- CaMg2P2O8 (P-3), (10-11) surface, 7.7 Å film: HISS (remark: doubtful: it includes the strain energy of another functional's geometry) specific surface energy 0.51 J m⁻²